Simulation summary

Crystal  Space group  Method  Result
Ag1 Ga3 In2 S4 Se4  P2, monoclinic  r2SCAN+D3(BJ)-ATM  formation energy from the elements -0.70 eV atom⁻¹
palmierite-type strontium orthovanadate  -  PET-MAD-S 1.6 (machine-learned potential)  ω_max(Γ) of the simulation cell 871.8 cm-1